Calculated properties

Within SevenNet-l3i5 (machine-learned potential), CaF2 [Fm-3m] (+2.25% shear strain between [110] and [001]) is found to have an energy difference ΔE with respect to the unstrained lattice of 0.624 meV atom⁻¹ and a shearing stress of 0.636 GPa.
Within PBEsol, GaAl₂N₃ [P-3m1] (-1% [11-20] uniaxial strain) is found to have an energy difference ΔE with respect to the unstrained lattice of 1.467 meV atom⁻¹ and a uniaxial stress σ (positive in tension) of -5.095 GPa.
Ti3Zn2Ga [P4/mmm] (+0.75% biaxial strain in the (001) plane) was studied in PET-OMat-S (machine-learned potential), where its energy difference ΔE with respect to the unstrained lattice equals 0.456 meV atom⁻¹ and its average in-plane stress (tensile positive) equals 0.597 GPa.
Within PBEsol, 27R-SiC [R3m] (-3% [1-100] uniaxial strain) is found to have an energy difference ΔE with respect to the unstrained lattice of 13.85 meV atom⁻¹ and a uniaxial stress σ (positive in tension) of -14.33 GPa.
InAl₄P₄Sb [R3m] (+3% [11-20] uniaxial strain) was studied in GAM, where its energy difference ΔE with respect to the unstrained lattice equals 6.874 meV atom⁻¹ and its uniaxial stress σ (positive in tension) equals 3.119 GPa.
AuAlS₂ [C2/c] (biaxially strained by +1.5% in the (001) plane) was studied in PBEsol+D3, where its energy difference ΔE with respect to the unstrained lattice equals 3.535 meV atom⁻¹ and its average in-plane stress (tensile positive) equals 2.174 GPa.
Within r2SCAN+D3(BJ)-ATM+SOC, Cu₂InGaTe₄ [I-42m] (biaxially strained by +1% in the (001) plane) is found to have an energy difference ΔE with respect to the unstrained lattice of 1.176 meV atom⁻¹ and an average in-plane stress (tensile positive) of 0.651 GPa.
HgTl2PbCl4 [C2/m] (-2% biaxial strain in the (100) plane) was studied in r²SCAN, where its energy difference ΔE with respect to the unstrained lattice equals 1.936 meV atom⁻¹ and its average in-plane stress (tensile positive) equals -0.502 GPa.
Pb₄Cd₂S₃Se₃ [C2/m] (+1.5% [010] uniaxial strain) was studied in r²SCAN, where its energy difference ΔE with respect to the unstrained lattice equals 1.231 meV atom⁻¹ and its uniaxial stress σ (positive in tension) equals 1.012 GPa.
Hg₂Zn₂Se₃Te [Cm] (+2.4% equibiaxial strain in (001), other strain components zero) was studied in PBEsol, where its energy difference ΔE with respect to the unstrained lattice equals 11.03 meV atom⁻¹ and its average in-plane stress (tensile positive) equals 2.602 GPa.
BiO₂ [C2/c] (+1% [001] uniaxial strain) was studied in TM, where its energy difference ΔE with respect to the unstrained lattice equals 0.391 meV atom⁻¹ and its uniaxial stress σ (positive in tension) equals 1.181 GPa.
Within vdW-DF3-opt1, ordered Sn₀.₅Ge₃.₅C [I-4m2] (biaxially strained by +2% in the (100) plane) is found to have an energy difference ΔE with respect to the unstrained lattice of 7.635 meV atom⁻¹ and an average in-plane stress (tensile positive) of 2.791 GPa.